CH2 on S's site in free-standing monolayer 2H-MoS2 by r²SCAN+rVV10 (remark: a lower bound, as the guest's own compounds aren't counted; not checked against measurements) -> neutral formation energy, Mo-rich, with C from graphite and H from H2 gas 0.78 eV, neutral formation energy, S-rich, with C from graphite and H from H2 gas 2.17 eV
Os_W defect in a free-standing 2H-WS2 monolayer by r²SCAN+rVV10 (remark: a lower bound, as the guest's own compounds aren't counted; not checked against measurements) -> E_f(q = 0), W-rich, μ_Os = μ(hcp Os) 3.37 eV, E_f(q = 0), S-rich, μ_Os = μ(hcp Os) 0.82 eV
Pd atom at an interstitial site inside a suspended 2H-WSe2 monolayer by rev-vdW-DF2 (remark: the same atoms are lower as another defect; not checked against measurements) -> uncharged-defect formation energy (μ_Pd from bulk fcc Pd) 5.10 eV